Calculated properties

- cubic PdCu$_3$(100) deposited on tetragonal BiOF(001): r2SCAN+rVV10 with HSE06 band edges (remark: this method failed a lab check: a barrier's change between two metals on one substrate) φ$_{Bp}$ 3.22 eV